Relaxed structures from a DFT study of Sr on Hf's site next to Ta on Hf's site in HfZrO4 (Pc)

They can include metastable forms and reference structures, such as a clean host or a free molecule. Learned potentials proposed many of the starting structures, and made any amorphous part.

A periodic cell (Hf22O96SrTaZr24, charge -1), relaxed in HSE06:
144
Lattice="-5.2703 -10.0914 5.0721 -5.2277 5.0457 -10.1443 5.2845 -5.0457 -10.1443" pbc="T T T"
Zr -0.144 -1.166 -17.774
O -1.497 -5.01 -16.554
O -1.367 0.35 -16.492
O -0.794 -1.971 -16.092
Hf -2.437 -6.248 -15.192
Sr 0.14 -3.802 -15.173
Hf -2.411 -1.13 -15.242
O -3.854 -5.254 -13.952
O -1.164 0.18 -13.955
O -3.802 -0.165 -13.938
O -1.318 -4.998 -13.833
O -1.855 -2.219 -13.461
O -4.543 -7.922 -13.411
O -1.881 -7.321 -13.425
O -4.51 -2.872 -13.409
O 0.794 -2.852 -13.05
Zr -2.774 -8.923 -12.677
Zr -5.379 -6.22 -12.667
Zr -0.126 -6.234 -12.667
Zr -2.75 -3.897 -12.69
Zr -2.754 1.185 -12.674
Zr 2.496 -3.881 -12.638
Zr -0.152 -1.193 -12.631
O -3.993 -10.276 -11.393
O -1.436 -9.959 -11.371
O -3.995 -5.224 -11.4
O 1.245 -5.246 -11.359
O 3.89 -4.873 -11.404
O -1.369 -4.849 -11.355
O -4.014 -0.18 -11.415
O -1.392 0.185 -11.393
O -3.327 -7.892 -10.868
O -0.707 -7.258 -10.862
O -3.314 -2.857 -10.86
O -5.939 -2.189 -10.872
O -3.315 2.186 -10.863
O -5.916 -7.182 -10.82
O -0.693 -2.158 -10.8
O 2 -2.918 -10.706
Ta -2.401 -11.256 -10.152
Hf -5.065 -8.909 -10.157
Hf 0.222 -8.905 -10.132
Hf -2.426 -6.215 -10.13
Hf 2.819 -6.217 -10.146
Hf -5.048 -3.862 -10.13
Hf 0.2 -3.867 -10.133
Hf -2.444 -1.181 -10.128
Hf -5.062 1.178 -10.141
O -3.749 -10.323 -8.927
O -1.178 -9.914 -8.891
O -3.806 -5.233 -8.866
O 1.43 -5.241 -8.855
O -6.424 -4.871 -8.869
O -1.183 -4.863 -8.853
O 4.05 -4.848 -8.897
O -3.82 -0.165 -8.916
O -6.423 0.176 -8.887
O -1.19 0.182 -8.871
O -1.931 -12.252 -8.445
O 3.338 -7.242 -8.393
O -7.153 -2.211 -8.37
O -4.538 -7.956 -8.319
O 0.703 -7.922 -8.337
O -7.163 -7.218 -8.328
O -1.914 -7.224 -8.326
O -4.534 -2.872 -8.321
O 0.687 -2.87 -8.295
O -1.929 -2.159 -8.303
O -4.523 2.18 -8.325
Zr -0.134 -11.271 -7.61
Zr -2.762 -8.913 -7.603
Zr 2.489 -8.913 -7.593
Zr -5.389 -6.239 -7.605
Zr -0.136 -6.22 -7.598
Zr -8.011 -3.869 -7.6
Zr -2.77 -3.855 -7.578
Zr 2.472 -3.839 -7.622
Zr -5.388 -1.171 -7.571
Zr -0.142 -1.172 -7.588
Zr -2.758 1.149 -7.632
O -3.868 -0.293 -6.415
O -4.018 -10.283 -6.336
O 1.174 -10.271 -6.329
O -1.411 -9.915 -6.342
O -9.275 -5.243 -6.339
O -4.021 -5.247 -6.326
O 1.238 -5.218 -6.325
O -6.646 -4.874 -6.322
O -1.385 -4.86 -6.324
O -1.343 0.258 -6.318
O -3.162 2.386 -5.869
O -0.725 -12.297 -5.832
O -3.331 -7.914 -5.786
O 1.917 -7.905 -5.79
O -5.953 -7.247 -5.803
O -0.711 -7.234 -5.797
O -8.603 -2.873 -5.804
O 1.913 -2.835 -5.785
O -5.947 -2.21 -5.778
O -0.707 -2.163 -5.786
O -3.308 -2.905 -5.736
Hf 0.183 -13.974 -5.087
Hf -2.442 -11.268 -5.053
Hf -5.07 -8.923 -5.07
Hf 0.178 -8.913 -5.07
Hf -7.686 -6.234 -5.059
Hf -2.438 -6.221 -5.069
Hf 0.185 -3.851 -5.063
Hf -2.453 -1.149 -5.067
Hf -5.066 -3.879 -5.049
O -3.834 -10.276 -3.806
O -1.211 -9.901 -3.807
O -3.816 -5.254 -3.794
O -9.071 -5.216 -3.824
O -6.434 -4.896 -3.781
O -1.19 -4.874 -3.809
O -1.181 0.18 -3.803
O -3.755 -0.269 -3.691
O -4.549 -7.927 -3.259
O -7.139 -7.247 -3.282
O -1.918 -7.228 -3.267
O 0.719 -2.861 -3.266
O -1.892 -2.207 -3.257
O -1.923 -12.228 -3.223
O -4.557 -2.902 -3.237
Zr -2.776 -8.913 -2.532
Zr -5.39 -6.245 -2.527
Zr -0.145 -6.228 -2.537
Zr -2.779 -3.862 -2.537
Zr -0.156 -1.186 -2.534
O -4.017 -10.271 -1.26
O -1.398 -9.886 -1.256
O -4.046 -5.217 -1.257
O -1.409 -4.864 -1.265
O -3.354 -7.888 -0.737
O -3.349 -2.859 -0.722
O -0.717 -2.184 -0.724
O -5.931 -7.145 -0.632
Hf -2.445 -11.26 0.003
Hf -5.073 -8.912 0.013
Hf -2.44 -6.222 0.007
O -3.826 -10.257 1.26
O -3.826 -5.232 1.273
O -4.569 -7.918 1.828

A periodic cell (Hf22O96SrTaZr24, charge -2, net moment 1 μB), relaxed in HSE06:
144
Lattice="-5.2703 -10.0914 5.0721 -5.2277 5.0457 -10.1443 5.2845 -5.0457 -10.1443" pbc="T T T"
Zr -0.111 -1.177 -17.749
O -1.36 -4.861 -16.484
O -1.349 0.179 -16.474
O -0.679 -2.182 -15.946
Hf -2.399 -6.221 -15.216
Hf 0.212 -3.867 -15.218
Hf -2.423 -1.172 -15.218
O -1.161 -4.859 -13.952
O -1.188 0.197 -13.969
O -3.789 -5.234 -13.947
O -3.81 -0.196 -13.927
O -1.875 -7.256 -13.459
O -1.913 -2.196 -13.463
O -4.515 -7.913 -13.404
O -4.537 -2.877 -13.412
O 0.736 -2.85 -13.435
Zr -2.741 -8.897 -12.669
Zr -5.382 -6.233 -12.672
Zr -0.117 -6.224 -12.657
Zr -2.765 -3.872 -12.669
Zr 2.496 -3.867 -12.667
Zr -0.151 -1.162 -12.701
Zr -2.772 1.205 -12.694
O 1.39 -5.38 -11.489
O -1.527 -5.052 -11.472
O -4.005 -10.269 -11.407
O -1.375 -9.922 -11.404
O -4.05 -5.232 -11.391
O 3.93 -4.823 -11.396
O -4.009 -0.172 -11.398
O -1.395 0.348 -11.416
O 2.068 -2.76 -11
O -0.808 -1.971 -11.02
O -3.329 -7.879 -10.893
O -0.701 -7.266 -10.861
O -5.952 -7.232 -10.858
O -3.325 -2.856 -10.871
O -5.946 -2.195 -10.86
O -3.331 2.21 -10.851
Hf -2.428 -1.129 -10.173
Hf -2.414 -11.278 -10.141
Hf -5.046 -8.909 -10.146
Hf 0.199 -8.928 -10.129
Ta -2.416 -6.242 -10.1
Hf 2.814 -6.197 -10.143
Hf -5.052 -3.887 -10.144
Sr 0.119 -3.814 -10.108
Hf -5.061 1.192 -10.138
O -3.787 -10.256 -8.899
O -1.169 -9.935 -8.875
O -3.871 -5.295 -8.862
O -6.451 -4.852 -8.874
O 4.091 -4.872 -8.881
O -3.827 -0.171 -8.869
O -6.434 0.173 -8.88
O -1.203 0.197 -8.887
O 1.506 -5.321 -8.764
O -1.353 -4.979 -8.744
O -1.863 -12.29 -8.379
O -1.921 -7.29 -8.405
O -1.872 -2.207 -8.389
O -4.563 -7.936 -8.316
O 0.696 -7.948 -8.309
O 3.374 -7.251 -8.327
O -7.171 -7.181 -8.284
O -4.523 -2.88 -8.34
O -7.156 -2.178 -8.333
O -4.53 2.184 -8.341
O 0.778 -2.845 -7.99
Zr -0.127 -11.284 -7.601
Zr -2.776 -8.929 -7.599
Zr 2.489 -8.907 -7.61
Zr -5.393 -6.226 -7.593
Zr -0.133 -6.223 -7.596
Zr -8.014 -3.868 -7.603
Zr -2.772 -3.894 -7.622
Zr 2.484 -3.874 -7.565
Zr -5.385 -1.182 -7.612
Zr -0.161 -1.176 -7.572
Zr -2.773 1.186 -7.61
O 1.247 -10.276 -6.33
O -4.033 -10.24 -6.349
O -1.386 -9.902 -6.337
O -9.258 -5.229 -6.33
O -4.009 -5.22 -6.322
O 1.226 -5.246 -6.284
O -6.635 -4.839 -6.328
O -1.384 -4.841 -6.279
O -4.022 -0.179 -6.348
O -1.404 0.193 -6.326
O -0.631 -12.236 -5.768
O -3.331 -7.886 -5.793
O 1.916 -7.905 -5.8
O -0.717 -7.243 -5.796
O -8.568 -2.858 -5.802
O -3.326 -2.85 -5.785
O -5.941 -2.18 -5.801
O -3.336 2.194 -5.81
O -5.932 -7.179 -5.738
O -0.702 -2.152 -5.727
O 1.987 -2.919 -5.627
Hf 0.197 -13.956 -5.067
Hf -2.425 -11.263 -5.076
Hf -5.079 -8.91 -5.082
Hf 0.192 -8.921 -5.076
Hf -7.688 -6.21 -5.066
Hf -2.436 -6.211 -5.054
Hf -5.06 -3.86 -5.059
Hf 0.183 -3.861 -5.059
Hf -2.453 -1.17 -5.054
O -3.834 -10.286 -3.812
O -1.187 -9.896 -3.795
O -9.065 -5.216 -3.803
O -3.814 -5.224 -3.794
O -6.437 -4.867 -3.802
O -1.192 -4.864 -3.776
O -3.843 -0.163 -3.845
O -1.193 0.174 -3.803
O -1.91 -12.278 -3.274
O -4.55 -7.927 -3.251
O -7.183 -7.212 -3.253
O -1.928 -7.222 -3.25
O -4.547 -2.881 -3.242
O 0.669 -2.875 -3.218
O -1.944 -2.165 -3.236
Zr -2.785 -8.923 -2.534
Zr -5.405 -6.232 -2.537
Zr -0.15 -6.232 -2.524
Zr -2.779 -3.857 -2.503
Zr -0.16 -1.168 -2.517
O -1.421 -9.91 -1.259
O -4.036 -5.25 -1.255
O -4.03 -10.284 -1.245
O -1.403 -4.87 -1.25
O -3.342 -7.915 -0.712
O -5.964 -7.247 -0.736
O -3.325 -2.915 -0.657
O -0.73 -2.18 -0.72
Hf -2.455 -11.266 0.022
Hf -5.085 -8.92 0.01
Hf -2.452 -6.228 0.005
O -3.844 -10.279 1.276
O -3.831 -5.249 1.274
O -4.55 -7.924 1.807

A periodic cell (Hf22O96SrTaZr24, charge -3), relaxed in HSE06:
144
Lattice="-5.2703 -10.0914 5.0721 -5.2277 5.0457 -10.1443 5.2845 -5.0457 -10.1443" pbc="T T T"
Zr -0.022 -1.374 -17.576
O -1.41 -4.929 -16.544
O -1.42 0.115 -16.449
O -0.714 -2.228 -15.74
Hf -2.408 -6.202 -15.221
Hf -2.45 -1.198 -15.186
Ta 0.461 -3.845 -15.093
O -1.159 -4.819 -13.981
O -3.844 -0.185 -13.962
O -1.239 0.226 -13.951
O -3.789 -5.22 -13.947
O -4.5 -7.898 -13.393
O -1.9 -7.213 -13.402
O -4.521 -2.878 -13.401
O 0.695 -2.851 -13.403
O -1.946 -2.115 -13.315
Zr -5.373 -6.235 -12.686
Zr -0.167 -6.243 -12.654
Zr -2.736 -3.866 -12.685
Zr 2.463 -3.905 -12.735
Zr -0.155 -1.103 -12.668
Zr -2.768 1.191 -12.719
Zr -2.739 -8.928 -12.635
O -4.131 -10.108 -11.471
O -1.237 -9.791 -11.48
O -4.007 -5.23 -11.404
O 1.253 -5.243 -11.384
O -1.379 -4.854 -11.406
O 3.895 -4.869 -11.402
O -3.982 -0.215 -11.436
O -1.375 0.2 -11.423
O -3.313 2.187 -10.959
O -5.959 -7.23 -10.88
O -5.921 -2.182 -10.873
O -3.302 -7.88 -10.824
O -0.675 -7.195 -10.78
O -3.306 -2.878 -10.844
O 1.927 -2.882 -10.804
O -0.68 -2.185 -10.845
Hf -2.41 -1.189 -10.17
Hf -5.061 1.153 -10.231
Sr -2.497 -11.409 -10.086
Hf -5.078 -8.895 -10.123
Hf 0.189 -8.946 -10.138
Hf -2.423 -6.213 -10.111
Hf 2.864 -6.213 -10.117
Hf -5.052 -3.867 -10.143
Hf 0.224 -3.873 -10.129
O -3.802 -5.188 -8.87
O 1.466 -5.237 -8.864
O -6.436 -4.855 -8.886
O -1.173 -4.85 -8.866
O -3.815 -0.201 -8.898
O -6.42 0.174 -8.92
O -1.162 0.155 -8.921
O -3.972 -10.167 -8.767
O -1.126 -9.826 -8.765
O 4.103 -4.896 -8.846
O -4.511 2.23 -8.62
O -7.164 -7.209 -8.353
O 0.739 -7.891 -8.318
O -4.524 -7.826 -8.347
O -1.926 -7.187 -8.286
O 3.391 -7.249 -8.284
O -4.549 -2.863 -8.321
O 0.71 -2.891 -8.298
O -7.154 -2.181 -8.341
O -1.919 -2.168 -8.342
O -1.856 -12.277 -7.955
Zr -2.804 1.172 -7.693
Zr -2.767 -8.922 -7.603
Zr 2.482 -8.925 -7.605
Zr -5.4 -6.203 -7.601
Zr -0.14 -6.235 -7.607
Zr -8.041 -3.853 -7.603
Zr 2.521 -3.904 -7.586
Zr -2.776 -3.837 -7.588
Zr -5.421 -1.172 -7.594
Zr -0.141 -1.186 -7.619
Zr -0.156 -11.279 -7.548
O -1.417 0.199 -6.386
O -4.02 -10.28 -6.287
O 1.223 -10.261 -6.311
O -1.406 -9.887 -6.271
O -9.286 -5.234 -6.328
O -4.03 -5.216 -6.323
O 1.203 -5.224 -6.333
O -6.668 -4.856 -6.344
O -1.412 -4.849 -6.329
O -4.014 -0.187 -6.303
O -3.817 2.312 -6.318
O -3.325 -7.892 -5.801
O 1.903 -7.911 -5.785
O -5.953 -7.233 -5.814
O -0.698 -7.216 -5.772
O 1.926 -2.87 -5.767
O -8.586 -2.844 -5.82
O -3.338 -2.839 -5.778
O -5.961 -2.197 -5.783
O -0.722 -2.167 -5.805
O -0.632 -12.231 -5.617
Hf -2.434 -11.307 -5.064
Hf -5.049 -8.897 -5.061
Hf 0.17 -8.921 -5.062
Hf -7.712 -6.225 -5.083
Hf -2.445 -6.213 -5.073
Hf 0.163 -3.857 -5.09
Hf -2.459 -1.109 -5.071
Hf 0.192 -13.988 -5.01
Hf -5.073 -3.866 -5.048
O -3.81 -10.288 -3.789
O -1.194 -9.905 -3.773
O -9.018 -5.21 -3.805
O -3.804 -5.226 -3.804
O -6.446 -4.899 -3.849
O -1.204 -4.858 -3.818
O -3.967 -0.383 -3.751
O -1.183 0.157 -3.826
O -4.497 -7.908 -3.303
O -7.148 -7.266 -3.328
O -1.909 -7.227 -3.273
O 0.687 -2.872 -3.284
O -1.937 -2.174 -3.279
O -1.939 -12.271 -3.215
O -4.591 -2.938 -3.202
Zr -0.158 -6.23 -2.559
Zr -2.767 -8.92 -2.537
Zr -5.402 -6.215 -2.532
Zr -2.788 -3.841 -2.522
Zr -0.161 -1.177 -2.533
O -4.032 -10.295 -1.265
O -1.395 -9.906 -1.254
O -1.4 -4.885 -1.295
O -3.983 -5.274 -1.25
O -5.856 -7.35 -0.881
O -0.757 -2.227 -0.794
O -3.275 -7.953 -0.703
O -3.337 -2.869 -0.691
Hf -2.453 -11.263 -0.004
Hf -5.064 -8.926 -0.021
Hf -2.451 -6.226 -0.007
O -3.826 -10.288 1.275
O -3.821 -5.233 1.268
O -4.56 -7.907 1.774

A periodic cell (Hf22O96SrTaZr24, charge -1), relaxed in DD-r2SCAN (20.5% exact exchange):
144
Lattice="-5.2573 -10.0683 5.0593 -5.2122 5.0342 -10.1186 5.2723 -5.0342 -10.1186" pbc="T T T"
Zr -0.139 -1.16 -17.731
O -1.485 -4.997 -16.515
O -1.35 0.355 -16.457
O -0.778 -1.954 -16.037
Hf -2.428 -6.231 -15.157
Hf -2.403 -1.125 -15.207
Sr 0.143 -3.794 -15.14
O -3.848 -5.25 -13.921
O -3.797 -0.173 -13.91
O -1.168 0.189 -13.926
O -1.318 -4.98 -13.806
O -4.536 -7.916 -13.367
O -1.882 -7.292 -13.381
O -4.504 -2.877 -13.368
O -1.854 -2.203 -13.421
O 0.78 -2.865 -12.999
Zr -2.74 -3.888 -12.661
Zr -2.761 -8.905 -12.648
Zr -5.361 -6.206 -12.636
Zr -0.122 -6.218 -12.64
Zr 2.495 -3.876 -12.609
Zr -0.147 -1.188 -12.604
Zr -2.744 1.18 -12.646
O -3.967 -10.258 -11.363
O -3.974 -5.217 -11.373
O 3.89 -4.861 -11.378
O -3.992 -0.185 -11.388
O -1.376 0.188 -11.368
O -1.42 -9.933 -11.344
O 1.253 -5.24 -11.333
O -1.356 -4.836 -11.332
O -3.312 -7.88 -10.828
O -5.893 -7.161 -10.778
O -0.7 -7.238 -10.824
O -3.3 -2.855 -10.821
O -5.918 -2.18 -10.835
O -0.686 -2.147 -10.76
O -3.301 2.175 -10.824
O 2.002 -2.917 -10.665
Ta -2.396 -11.227 -10.129
Hf -5.05 -8.892 -10.134
Hf 0.222 -8.889 -10.111
Hf -2.418 -6.199 -10.108
Hf 2.813 -6.202 -10.123
Hf -5.034 -3.857 -10.107
Hf 0.201 -3.86 -10.113
Hf -2.437 -1.176 -10.106
Hf -5.047 1.172 -10.119
O -3.751 -10.311 -8.906
O -1.185 -9.885 -8.874
O -6.414 -4.853 -8.852
O 4.033 -4.831 -8.881
O -3.819 -0.174 -8.897
O -6.416 0.184 -8.871
O -1.193 0.188 -8.856
O -3.803 -5.229 -8.85
O 1.419 -5.237 -8.84
O -1.186 -4.844 -8.838
O -1.934 -12.215 -8.413
O 3.321 -7.212 -8.359
O -4.533 -7.951 -8.289
O 0.693 -7.917 -8.308
O -7.152 -7.19 -8.298
O -1.916 -7.197 -8.297
O -4.528 -2.878 -8.292
O 0.677 -2.876 -8.267
O -7.14 -2.196 -8.343
O -1.931 -2.143 -8.274
O -4.519 2.163 -8.294
Zr -0.133 -11.246 -7.595
Zr -2.752 -8.895 -7.585
Zr 2.483 -8.896 -7.578
Zr -5.373 -6.224 -7.589
Zr -0.134 -6.205 -7.583
Zr -7.986 -3.862 -7.583
Zr -2.759 -3.848 -7.563
Zr 2.467 -3.832 -7.61
Zr -5.373 -1.168 -7.556
Zr -0.14 -1.168 -7.573
Zr -2.751 1.146 -7.614
O -3.85 -0.299 -6.4
O -3.997 -10.265 -6.321
O 1.179 -10.252 -6.315
O -1.398 -9.89 -6.327
O -9.24 -5.237 -6.324
O -4.001 -5.239 -6.313
O 1.244 -5.21 -6.314
O -6.618 -4.86 -6.308
O -1.372 -4.846 -6.312
O -1.33 0.26 -6.306
O -0.718 -12.266 -5.806
O -3.317 -7.901 -5.76
O 1.919 -7.892 -5.765
O -5.933 -7.227 -5.778
O -0.704 -7.214 -5.772
O -8.575 -2.872 -5.778
O 1.913 -2.834 -5.76
O -5.928 -2.202 -5.754
O -0.7 -2.155 -5.762
O -3.147 2.373 -5.845
O -3.294 -2.904 -5.709
Hf 0.184 -13.945 -5.076
Hf -5.057 -8.907 -5.06
Hf 0.179 -8.896 -5.06
Hf -2.431 -6.205 -5.06
Hf 0.185 -3.846 -5.055
Hf -2.444 -1.148 -5.056
Hf -2.434 -11.241 -5.043
Hf -7.665 -6.218 -5.05
Hf -5.052 -3.873 -5.039
O -3.831 -10.26 -3.801
O -1.214 -9.872 -3.803
O -3.814 -5.251 -3.791
O -9.053 -5.212 -3.817
O -6.424 -4.877 -3.777
O -1.194 -4.856 -3.806
O -1.184 0.186 -3.799
O -3.75 -0.276 -3.688
O -7.128 -7.219 -3.265
O -1.92 -7.201 -3.251
O 0.71 -2.867 -3.25
O -1.926 -12.189 -3.204
O -4.546 -7.921 -3.242
O -4.552 -2.906 -3.221
O -1.892 -2.193 -3.239
Zr -2.767 -8.895 -2.529
Zr -5.375 -6.23 -2.524
Zr -0.144 -6.213 -2.534
Zr -2.77 -3.856 -2.534
Zr -0.153 -1.182 -2.531
O -3.999 -10.252 -1.258
O -1.386 -9.861 -1.255
O -4.026 -5.211 -1.256
O -1.396 -4.85 -1.265
O -3.343 -7.875 -0.725
O -3.336 -2.86 -0.709
O -0.711 -2.176 -0.709
O -5.913 -7.125 -0.617
Hf -2.44 -11.233 0.001
Hf -5.06 -8.894 0.01
Hf -2.435 -6.206 0.003
O -3.824 -10.242 1.252
O -3.827 -5.23 1.264
O -4.565 -7.913 1.833

A periodic cell (Hf22O96SrTaZr24, charge -2, net moment 1 μB), relaxed in DD-r2SCAN (20.5% exact exchange):
144
Lattice="-5.2573 -10.0683 5.0593 -5.2122 5.0342 -10.1186 5.2723 -5.0342 -10.1186" pbc="T T T"
Zr -0.107 -1.175 -17.708
O -1.346 -4.848 -16.445
O -1.335 0.18 -16.436
O -0.672 -2.175 -15.894
Hf -2.393 -6.206 -15.181
Hf 0.212 -3.862 -15.183
Hf -2.415 -1.17 -15.182
O -3.786 -5.232 -13.918
O -1.167 -4.842 -13.924
O -3.807 -0.205 -13.899
O -1.191 0.202 -13.941
O -4.511 -7.909 -13.362
O -1.877 -7.232 -13.42
O -4.532 -2.883 -13.371
O 0.726 -2.858 -13.391
O -1.915 -2.179 -13.417
Zr -0.148 -1.158 -12.672
Zr -2.764 1.2 -12.669
Zr -2.732 -8.882 -12.641
Zr -5.366 -6.22 -12.643
Zr -0.117 -6.211 -12.63
Zr -2.756 -3.866 -12.641
Zr 2.49 -3.862 -12.638
O 1.393 -5.375 -11.463
O -3.985 -10.254 -11.381
O -1.363 -9.899 -11.378
O -4.033 -5.224 -11.365
O -1.519 -5.041 -11.447
O 3.928 -4.811 -11.371
O -3.989 -0.176 -11.374
O -1.382 0.351 -11.395
O 2.071 -2.762 -10.96
O -0.795 -1.956 -10.979
O -3.319 -7.87 -10.86
O -0.694 -7.25 -10.827
O -5.932 -7.213 -10.82
O -3.31 -2.855 -10.833
O -5.925 -2.188 -10.823
O -3.317 2.198 -10.814
Hf -2.422 -1.125 -10.152
Hf -2.408 -11.252 -10.12
Hf -5.032 -8.894 -10.126
Hf 0.199 -8.912 -10.107
Ta -2.41 -6.229 -10.077
Hf 2.808 -6.185 -10.12
Hf -5.038 -3.881 -10.121
Sr 0.119 -3.808 -10.088
Hf -5.047 1.185 -10.117
O -3.785 -10.242 -8.882
O -1.174 -9.906 -8.859
O 4.073 -4.856 -8.864
O -6.44 -4.836 -8.857
O -3.824 -0.18 -8.854
O -6.425 0.179 -8.864
O -1.208 0.203 -8.871
O -3.865 -5.286 -8.846
O 1.497 -5.318 -8.75
O -1.353 -4.965 -8.729
O -1.922 -7.265 -8.372
O -1.873 -2.194 -8.362
O -1.867 -12.253 -8.35
O -4.556 -7.929 -8.29
O 0.688 -7.942 -8.281
O -7.16 -7.154 -8.254
O 3.36 -7.226 -8.297
O -4.519 -2.884 -8.311
O -7.145 -2.164 -8.305
O -4.526 2.166 -8.313
O 0.76 -2.861 -7.952
Zr -0.126 -11.259 -7.585
Zr -2.766 -8.913 -7.584
Zr 2.483 -8.89 -7.595
Zr -5.376 -6.213 -7.576
Zr -0.131 -6.209 -7.58
Zr -7.992 -3.863 -7.587
Zr -2.764 -3.886 -7.603
Zr -5.37 -1.179 -7.597
Zr -0.158 -1.174 -7.557
Zr -2.764 1.18 -7.595
Zr 2.481 -3.87 -7.55
O 1.252 -10.258 -6.317
O -4.012 -10.222 -6.334
O -1.374 -9.877 -6.323
O -9.226 -5.223 -6.317
O -3.991 -5.213 -6.308
O 1.232 -5.24 -6.271
O -6.61 -4.827 -6.314
O -1.373 -4.829 -6.268
O -4.003 -0.185 -6.335
O -1.391 0.193 -6.314
O -3.32 -7.874 -5.768
O 1.915 -7.894 -5.775
O -0.712 -7.224 -5.769
O -8.542 -2.858 -5.778
O -3.314 -2.849 -5.759
O -5.923 -2.173 -5.777
O -3.324 2.182 -5.784
O -0.626 -12.205 -5.741
O -5.911 -7.16 -5.711
O -0.698 -2.143 -5.699
O 1.987 -2.919 -5.599
Hf 0.195 -13.928 -5.058
Hf -2.42 -11.236 -5.066
Hf -5.066 -8.894 -5.072
Hf 0.191 -8.905 -5.066
Hf -7.669 -6.197 -5.057
Hf 0.182 -3.855 -5.052
Hf -2.43 -6.197 -5.045
Hf -5.048 -3.856 -5.049
Hf -2.448 -1.166 -5.044
O -3.834 -10.275 -3.807
O -1.193 -9.868 -3.792
O -9.049 -5.214 -3.8
O -3.813 -5.222 -3.791
O -6.428 -4.851 -3.798
O -1.198 -4.846 -3.774
O -3.843 -0.174 -3.84
O -1.2 0.181 -3.8
O -1.917 -12.241 -3.256
O -4.547 -7.923 -3.234
O -7.173 -7.186 -3.237
O -1.933 -7.196 -3.233
O -4.544 -2.888 -3.226
O 0.658 -2.881 -3.204
O -1.948 -2.15 -3.22
Zr -2.777 -8.906 -2.531
Zr -5.39 -6.219 -2.535
Zr -0.15 -6.217 -2.523
Zr -2.771 -3.851 -2.501
Zr -0.16 -1.166 -2.516
O -1.41 -9.886 -1.258
O -4.018 -5.244 -1.255
O -1.392 -4.857 -1.25
O -4.012 -10.268 -1.245
O -3.331 -7.904 -0.7
O -5.946 -7.228 -0.725
O -0.725 -2.173 -0.709
O -3.312 -2.915 -0.644
Hf -2.449 -11.24 0.019
Hf -5.073 -8.905 0.006
Hf -2.447 -6.213 0.001
O -3.843 -10.264 1.266
O -3.83 -5.247 1.264
O -4.548 -7.919 1.81
